Computed values

| compound | space group | case | functional | remark | result |
|---|---|---|---|---|---|
| TaCuGe2 | P4/mmm | - | WC | - | density of states within about 0.2 eV of the Fermi level 0.522 states/eV per atom; mean Fermi velocity 5.713 10⁵ m/s |
| TiAl3-type Pd3In | - | +2% biaxial strain in the (110) plane, other dimensions held | PBEsol | without LO-TO splitting | highest zone-center phonon 186 cm⁻¹ |
| Mg2HgZnTe2S2 | Fmm2 | - | PBEsol | - | volume 27 Å³ per atom |
| Zn7S3Te4 | Imm2 | +1.5% shear strain between [001] and [100] | HSE06 | - | mean distance to the nearest neighbour 2.468 Å; shortest distance from S to its first shell of neighbours 2.352 Å; longest distance from S to its first shell of neighbours 2.477 Å |
| WMo3Te8 | Imm2 | +3% biaxial strain in the (010) plane | r2SCAN+rVV10 | - | lattice constant a 3.648 Å; lattice constant b 27.94 Å; lattice constant c 6.319 Å; density 7.697 g/cm³; mean distance to the nearest neighbour 2.742 Å; shortest distance from Mo to its first shell of neighbours 2.743 Å |
| Ti3TaNb2W3Al3 | Imm2 | +1% biaxial strain in the (001) plane | HSE06 | - | volume 16 Å³ per atom |
| MgHg3ZnTe5 | R3m | -1.2% uniaxial strain along [11-20] | r2SCAN | - | lattice constant a 4.577 Å; lattice constant c 56.07 Å; density 6.568 g/cm³; mean distance to the nearest neighbour 2.770 Å; shortest distance from Hg to its first shell of neighbours 2.818 Å; longest distance from Hg to its first shell of neighbours 2.845 Å |
| NaSr2InI2Br4 | P1 | - | MACE-MPA-0 (machine-learned potential) | - | transverse speed of sound in a polycrystal 1.193 km/s; elastic Debye temperature 116.0 K |
| Na2CdSiS3Te | Cm | - | PBEsol | - | static dielectric constant 9 |
| LaRu2GeP | I4mm | -1% biaxial strain in the (001) plane | PBEsol | without LO-TO splitting | highest zone-center phonon 380 cm⁻¹ |
| CaLaPdZn2 | C2 | - | PBEsol | - | density 6.370 g/cm³; mean distance to the nearest neighbour 2.753 Å; mean distance from Ca to its 15 nearest neighbours 3.363 Å; mean distance from La to its 15 nearest neighbours 3.365 Å |
| Al5As3Sb2 | Imm2 | - | PBEsol | - | bulk modulus 63 GPa |
| TlHCl2 | R-3m | - | mBJ | - | hole mass (harmonic mean over directions) 3.594 m_e |
| Cd2SnS2Se | P3m1 | - | PBEsol | without LO-TO splitting | highest zone-center phonon 239 cm⁻¹ |
| SrPtAl2 | R3m | - | MS2 | - | calculated band gap 0.0 eV |
| MoTiSiGe3 | C2 | - | PET-MAD-S 1.6 (machine-learned potential) | - | formation energy -0.3 eV per atom |